Compound	Space group	System	Method	Remark	Result
CNH adsorbed on Si-terminated ZrSi2(021) (axes c < a < b)	-	-	RPBE//rev-vdW-DF2	the same calculation in rev-vdW-DF2 missed its lab check	E_form (ref. CH4(g), NH3(g), H2(g)) 2.60 eV
ordinary silicon-silicon bond near the boundary between nitridated SiO2 and the Si(001) surface	-	1.2 Å into the Si from interface 1, total charge 0, reaction: Si-Si + HCl → Si-Cl + H-Si	HSE06 + transition-state theory with a kT/h prefactor	one path at one site in one model; a route with other bond changes is lower; more than one step, with one saddle converged; not checked against measurements	log10 of the ZPE-corrected forward rate constant in s⁻¹ at 125 °C -9.5; log10 of the ZPE-corrected forward rate constant in s⁻¹ at 400 °C -0.1; log10 k_−1 (k_−1 in s⁻¹, reverse step, ZPE-corrected) at 125 °C -8.5; log10 k_−1 (k_−1 in s⁻¹, reverse step, ZPE-corrected) at 400 °C 0.5
gas-phase reaction Ti(NEt2)(OMe)3 → Ti(NEt2)(OMe)2 + OMe	-	-	r²SCAN-D4//PBE0-D3(BJ)	not checked against measurements	reaction enthalpy for bond cleavage at 298 K 399.0 kJ/mol
3C-SiC	F-43m	Y on Si's site, charge -1, no free-carrier scattering, 1e20 defects/cm³	HSE06 (partly with r²SCAN force constants) + T-matrix and Boltzmann transport	the same calculation in r2SCAN missed its lab check on dopants that give free carriers; the defect's scattering is probably a little low; may not be converged in the phonon mesh; from a small supercell, whose images affect the defect strongly	κ_lat at 300 K with the defect modeled as a pure force-constant perturbation 249 W m-1 K-1
alpha-quartz SiO2	-	zirconium at the silicon position complexed with arsenic at the silicon position (Zr(Si)–As(Si)), in the q = +1 charge state	r²SCAN	such values missed their lab check	initial-state O 1s core-level shift (CLS, binding-energy scale) from pristine bulk for one atom in the shell 3.0 Å from the defect center, higher in value of the shell's 2 site classes 2.37 eV; O 1s binding energy shift relative to defect-free bulk in the initial-state approximation (single atom 3.1 Å from the defect centre) 0.47 eV; Si 2p binding energy shift relative to defect-free bulk in the initial-state approximation (single atom 3.4 Å from the defect centre) 1.28 eV; Si 2p binding energy shift relative to defect-free bulk in the initial-state approximation (single atom 3.6 Å from the defect centre) 0.50 eV; Si 2p binding energy shift relative to defect-free bulk in the initial-state approximation (single atom 3.9 Å from the defect centre) 1.17 eV; Si 2p binding energy shift relative to defect-free bulk in the initial-state approximation (single atom 4.1 Å from the defect centre) 0.43 eV
clean Ir(111) surface	-	C atom (in C2H6N; bonded to 3 H and N; one of 2 alike) of reacted Sn(NMe2)4 (split into C6H18N3Sn (on Ir) and C2H6N (on Ir)), adsorbate coverage of 0.98 per nm²	r²SCAN+rVV10	other products may be lower	shortest C-H bond distance 1.09 Å; d_max(C–H) 1.10 Å; bonded C–N distance 1.45 Å; perpendicular height above the outermost heavy atom of the adsorbate-free substrate 3.0 Å
zinc blende GeSi	-	palladium in an interstitial position (Pd(i))	r²SCAN with HSE06 band edges	a lower state may be missing; a further charge may be stable	only stable charge state 0.00 e
amorphous In-Ga-Zn-O (In:Ga:Zn = 1:2:1)	-	O atom (neighbours Ga at 1.86 Å (which has 4 O), Ga at 1.92 Å (5 O), In at 2.08 Å (6 O); 2.45 Å from the defect) at interstitial H (charge -1; as H on metal; nearest metals Zn at 1.7 Å, Ga at 1.9 Å, Ga at 2.5 Å, Ga at 2.8 Å and Zn at 3.1 Å)	r²SCAN ΔSCF	not checked against measurements; a learned potential made the glass; usually not the lowest form at this charge; includes a lasting rearrangement of the glass; without the cell's charged background, about 0.2 eV higher per unit of positive charge	ΔBE(O 1s) relative to the O mean in the defect-free film -0.29 eV